When a germanium vacancy (V_Ge) in the vicinity of the Ge(001)-GeO₂ interface (0.9 Å into the Ge from interface 1, at a site bonded to 2 Ge + 2 O) is calculated with HSE06 (remark: one site in one model; one charge is only metastable; includes a wider rearrangement of the stack; not converged with the cell's size; this method missed its lab check; includes rebonding), the vertical charge transition level above the Ge VBM (charge -3 → -2) is 0.72 eV, the lattice relaxation energy following the vertical -3 → -2 transition is 0.20 eV and the total mass-weighted displacement, -2/-3 is 16.3 amu^½ Å.